At the HSE03 level, Hg7SeSTe5 (Cm) (remark: doubtful: it includes the strain energy of another functional's geometry) shows an enthalpy of mixing ΔH_mix from the Cm end members Hg7S2Te5 and Hg7Se2Te5 of 0.164 meV per atom.